Computed values

[PBEsol ΔSCF on r2SCAN+rVV10 geometries] α-cristobalite SiO2(101) with 4.9 single silanols per nm², surface O atom (bonded to Si, and to Hf of the adsorbate; 0.4 Å below the adsorbate-free surface's top heavy atom) beside the adsorbed product of the step O-Hf(NEt2)3* + H → O-Hf(NEt2)2(NEtCHMe)* + H2 (earlier: Hf(NEt2)4 binds at O-H and loses NEt2 as HNEt2), coverage 0.61 per nm² (remark: its lab check passed, but had no case like this; the product may have lower forms): core-level O 1s binding energy (from the vacuum level of the adsorbate-free surface, calibrated to one measured line) = 536.33 eV, core-level O 1s binding-energy shift (relative to the substrate's own line) = -1.61 eV
[PBEsol ΔSCF on r2SCAN+rVV10 geometries] hydroxylated α-Al2O3(0001), with 15.3 bridging OH per nm², surface O atom (bonded to H and 2 Al, and to Zr of the adsorbate; donating 2 H bonds to O; level with the adsorbate-free surface's top heavy atom; one of 2 alike) beside the adsorbed product of the step O-H* + ZrCl4 → O-ZrCl3* + HCl, coverage 0.73 per nm² (remark: its lab check passed, but had no case like this; the product may have lower forms): core-level O 1s binding energy (from the vacuum level of the adsorbate-free surface, calibrated to one measured line) = 535.90 eV, core-level O 1s binding-energy shift (relative to the substrate's own line) = 1.56 eV
[HSE06 ΔSCF on r2SCAN+rVV10 geometries] hydroxylated (1̄11) face of monoclinic-phase HfO₂ bearing 2.3 terminal and 2.3 bridging OH groups per square nanometer, O atom (bonded to C) of intact adsorbed CO, θ = 0.76 nm⁻² (remark: its lab check passed, but had no case like this; less sure, as electrons probably drifted into a level that the hole pulls down): core-level O 1s binding energy (from the vacuum level of the adsorbate-free surface, calibrated to one measured line) = 540.78 eV, core-level O 1s binding-energy shift (relative to the substrate's own line) = 5.59 eV
[r2SCAN ΔSCF on r2SCAN+rVV10 geometries] bare monoclinic ZrO2(-111), O atom (bonded to H and C, and to Zr of the surface; donating an H bond to O) of intact adsorbed EtOH, coverage 0.75 per nm² (remark: its lab check passed, but had no case like this): core-level O 1s binding energy (from the vacuum level of the adsorbate-free surface, calibrated to one measured line) = 537.70 eV, core-level O 1s binding-energy shift (relative to the substrate's own line) = 2.55 eV, initial-state part of the O 1s shift (relative to the substrate's own line) = 1.19 eV, final-state (screening) part of the O 1s shift (relative to the substrate's own line) = 1.36 eV
[PBEsol ΔSCF on r2SCAN+rVV10 geometries] clean Mo(110) surface, O atom (in C4O4W; bonded to C, and to 2 Mo of the surface) of the adsorbed product of the step W(CO)5* → W(CO)4* + CO* (earlier: W(CO)6 dissociates at its bond to CO), θ = 0.89 nm⁻² (remark: its lab check passed, but had no case like this; the product may have lower forms): core-level O 1s binding energy (from the Fermi level, calibrated to one measured line) = 531.45 eV
[r2SCAN ΔSCF on r2SCAN+rVV10 geometries] clean (110) face of TiO₂ in the rutile structure, surface O atom (bonded to 3 Ti; 1.1 Å below the surface's top heavy atom; one of 12 alike): core-level O 1s binding energy (from the vacuum level, calibrated to one measured line) = 536.12 eV, core-level O 1s binding-energy shift (relative to the substrate's own line) = 0.06 eV, initial-state part of the O 1s shift (relative to the substrate's own line) = -0.13 eV, final-state (screening) part of the O 1s shift (relative to the substrate's own line) = 0.19 eV